First-principles data

We ran transition-state theory with Eckart tunneling on ωB97M-V//ωB97X-D3(BJ) on the vapor-phase conversion of Si(CH3)3(N(CH3)2) to SiCl(CH3)2(N(CH3)2) through ligand exchange with AlCl3 (coproduct Al(CH3)Cl2) (remark: not checked against measurements; the pair may be trapped as a complex) and found that its log10 of the high-pressure-limit rate constant (cm³ molecule⁻¹ s⁻¹) at 100 °C is -23.4, its log10 of the high-pressure-limit rate constant (cm³ molecule⁻¹ s⁻¹) at 200 °C is -21.7, its log10 of the high-pressure-limit rate constant (cm³ molecule⁻¹ s⁻¹) at 300 °C is -20.6 and its log10 of the high-pressure-limit rate constant (cm³ molecule⁻¹ s⁻¹) at 400 °C is -19.8.

We ran transition-state theory with Eckart tunneling on r²SCAN-D4//ωB97X-D3(BJ) on the gas-phase ligand exchange Ru(MeCp)2 + AlH3 → RuH(MeCp) + AlH2(MeCp) (remark: not checked against measurements; in ωB97M-V at 300 °C it's limited by the products' separation, so only an upper bound) and found that its log10 of the high-pressure-limit rate constant (cm³ molecule⁻¹ s⁻¹) at 100 °C is -42.6, its log10 of the high-pressure-limit rate constant (cm³ molecule⁻¹ s⁻¹) at 200 °C is -34.7, its log10 of the high-pressure-limit rate constant (cm³ molecule⁻¹ s⁻¹) at 300 °C is -29.5 and its log10 of the high-pressure-limit rate constant (cm³ molecule⁻¹ s⁻¹) at 400 °C is -25.9.

We ran transition-state theory with Eckart tunneling on r²SCAN-D4//ωB97X-D3(BJ) on the gas-phase silylation SiHCl3 + Si2Cl6 → SiHCl2SiCl3 + SiCl4 (remark: not checked against measurements) and found that its log10 of the high-pressure-limit rate constant (cm³ molecule⁻¹ s⁻¹) at 100 °C is -56.1, its log10 of the high-pressure-limit rate constant (cm³ molecule⁻¹ s⁻¹) at 200 °C is -47.5, its log10 of the high-pressure-limit rate constant (cm³ molecule⁻¹ s⁻¹) at 300 °C is -41.8 and its log10 of the high-pressure-limit rate constant (cm³ molecule⁻¹ s⁻¹) at 400 °C is -37.8.

We ran transition-state theory with Eckart tunneling on CCSD(T)//ωB97X-D3(BJ) on MoO2F2 + HI → MoO(OH)F2I (addition, gas phase) (remark: not checked against measurements; may be far slower at low pressure; its basis overbinds saddles with such heavy atoms, so the barrier is probably too low) and found that its log10 of the high-pressure-limit rate constant (cm³ molecule⁻¹ s⁻¹) at 100 °C is -21.8, its log10 of the high-pressure-limit rate constant (cm³ molecule⁻¹ s⁻¹) at 200 °C is -20.0, its log10 of the high-pressure-limit rate constant (cm³ molecule⁻¹ s⁻¹) at 300 °C is -18.9 and its log10 of the high-pressure-limit rate constant (cm³ molecule⁻¹ s⁻¹) at 400 °C is -18.0.

When the gas-phase oxidative addition RhH(CO)3 + HCl → RhH2Cl(CO)3 is calculated with transition-state theory with Eckart tunneling on r²SCAN-D4//ωB97X-D3(BJ) (remark: the same calculation in ωB97M-V missed its lab check on rates; may be far slower at low pressure), the log10 of the high-pressure-limit rate constant (cm³ molecule⁻¹ s⁻¹) at 100 °C is -17.2, the log10 of the high-pressure-limit rate constant (cm³ molecule⁻¹ s⁻¹) at 200 °C is -16.4, the log10 of the high-pressure-limit rate constant (cm³ molecule⁻¹ s⁻¹) at 300 °C is -15.7 and the log10 of the high-pressure-limit rate constant (cm³ molecule⁻¹ s⁻¹) at 400 °C is -15.3.

When Pt(CH2CHCH2)2 + NH3 → PtH(CH2CHCH2)2(NH2) (gas phase, oxidative addition) is calculated with transition-state theory with Eckart tunneling on r²SCAN-D4//ωB97X-D3(BJ) (remark: the same calculation in ωB97M-V missed its lab check on rates; may be far slower at low pressure), the log10 of the high-pressure-limit rate constant (cm³ molecule⁻¹ s⁻¹) at 100 °C is -34.6, the log10 of the high-pressure-limit rate constant (cm³ molecule⁻¹ s⁻¹) at 200 °C is -29.9, the log10 of the high-pressure-limit rate constant (cm³ molecule⁻¹ s⁻¹) at 300 °C is -26.8 and the log10 of the high-pressure-limit rate constant (cm³ molecule⁻¹ s⁻¹) at 400 °C is -24.7.

We ran transition-state theory with Eckart tunneling on PBE0-D3(BJ)//ωB97X-D3(BJ) on the gas-phase oxidative addition Ir(acac)(CO) + N2H4 → Ir(acac)(NH2)2(CO) (acac: acetylacetonate) (remark: the same calculation in ωB97M-V missed its lab check on rates; spin-contaminated; may be far slower at low pressure) and found that its log10 of the high-pressure-limit rate constant (cm³ molecule⁻¹ s⁻¹) at 100 °C is -15.3, its log10 of the high-pressure-limit rate constant (cm³ molecule⁻¹ s⁻¹) at 200 °C is -15.1, its log10 of the high-pressure-limit rate constant (cm³ molecule⁻¹ s⁻¹) at 300 °C is -14.9 and its log10 of the high-pressure-limit rate constant (cm³ molecule⁻¹ s⁻¹) at 400 °C is -14.8.

When the gas-phase reaction MoO2Br2 + B(OH)(OSiH3)2 → MoO2(OB(OSiH3)2)Br + HBr (second reactant: a molecular model of boron's hydroxyl; surface modeled: silica) is calculated with transition-state theory with Eckart tunneling on PW6B95-D3(BJ)//ωB97X-D3(BJ) (remark: not checked against measurements; another of the model's groups binds in the highest saddle, which may lie too low), the log10 of the high-pressure-limit rate constant (cm³ molecule⁻¹ s⁻¹) at 100 °C is -23.8, the log10 of the high-pressure-limit rate constant (cm³ molecule⁻¹ s⁻¹) at 200 °C is -22.2, the log10 of the high-pressure-limit rate constant (cm³ molecule⁻¹ s⁻¹) at 300 °C is -21.1 and the log10 of the high-pressure-limit rate constant (cm³ molecule⁻¹ s⁻¹) at 400 °C is -20.3.

When the gas-phase reaction MoOCl4 + cyclo[CH2SiH2CH2SiH2] → MoO(CH2SiH2CH2SiH2Cl)Cl3 (second reactant: a molecular model of a carbosilane ring of two Si; surface modeled: a low-k organosilicate) is calculated with transition-state theory with Eckart tunneling on ωB97M-V//ωB97X-D3(BJ) (ωB97X-V for some structures) (remark: not checked against measurements), the log10 of the high-pressure-limit rate constant (cm³ molecule⁻¹ s⁻¹) at 100 °C is -30.4, the log10 of the high-pressure-limit rate constant (cm³ molecule⁻¹ s⁻¹) at 200 °C is -27.1, the log10 of the high-pressure-limit rate constant (cm³ molecule⁻¹ s⁻¹) at 300 °C is -25.0 and the log10 of the high-pressure-limit rate constant (cm³ molecule⁻¹ s⁻¹) at 400 °C is -23.4.

When the gas-phase reaction Si(CH3)2(N(CH3)2)2 + SiF(OH)(OSiH3)2 → Si(CH3)2(N(CH3)2)(OSiF(OSiH3)2) + HN(CH3)2 (second reactant: a molecular model of a silanol beside a fluoride; surface modeled: silica) is calculated with transition-state theory with Eckart tunneling on r²SCAN-D4//ωB97X-D3(BJ) (remark: not checked against measurements; part of the path wasn't followed, so the barrier may be higher), the log10 of the high-pressure-limit rate constant (cm³ molecule⁻¹ s⁻¹) at 100 °C is -21.4, the log10 of the high-pressure-limit rate constant (cm³ molecule⁻¹ s⁻¹) at 200 °C is -20.8, the log10 of the high-pressure-limit rate constant (cm³ molecule⁻¹ s⁻¹) at 300 °C is -20.3 and the log10 of the high-pressure-limit rate constant (cm³ molecule⁻¹ s⁻¹) at 400 °C is -20.0.

We ran transition-state theory with Eckart tunneling on r²SCAN-D4//ωB97X-D3(BJ) on the gas-phase protolysis Rh(EtCp)(CO)2 + HI → RhI(CO)2 + EtCpH (EtCpH: 1-ethylcyclopentadiene) (remark: the same calculation in ωB97M-V missed its lab check on rates) and found that its log10 of the high-pressure-limit rate constant (cm³ molecule⁻¹ s⁻¹) at 100 °C is -21.6, its log10 of the high-pressure-limit rate constant (cm³ molecule⁻¹ s⁻¹) at 200 °C is -19.9, its log10 of the high-pressure-limit rate constant (cm³ molecule⁻¹ s⁻¹) at 300 °C is -18.9 and its log10 of the high-pressure-limit rate constant (cm³ molecule⁻¹ s⁻¹) at 400 °C is -18.1.

We ran transition-state theory with Eckart tunneling on PBE0-D3(BJ)//ωB97X-D3(BJ) on the gas-phase reaction Al(CH3CH(CH3)O)(CH3)2 + Si(O)(OSiH3)3 → Al(CH3CH(CH2)O)(CH3)2 + Si(OH)(OSiH3)3 (second reactant: a molecular model of a non-bridging oxygen, which is an Si-O radical; surface modeled: silica) (remark: not checked against measurements; in ωB97M-V at 300 °C it's limited by collisions, so only an upper bound; the pair has a much lower bound form, so the molecule may stay on the site instead; overstated, as the saddle lies below the reactants; the pair may be trapped as a complex) and found that its log10 of the high-pressure-limit rate constant (cm³ molecule⁻¹ s⁻¹) at 100 °C is -9.6, its log10 of the high-pressure-limit rate constant (cm³ molecule⁻¹ s⁻¹) at 200 °C is -9.5, its log10 of the high-pressure-limit rate constant (cm³ molecule⁻¹ s⁻¹) at 300 °C is -9.5 and its log10 of the high-pressure-limit rate constant (cm³ molecule⁻¹ s⁻¹) at 400 °C is -9.5.